Calculated properties

HN(CH3)2 on clean Ru(0001), coverage 0.99 per nm², intact / r²SCAN+rVV10 / shortest bond length between an N atom of the adsorbate and an Ru atom of the surface 2.23 Å / largest Δr(C–N) upon adsorption 0.021 Å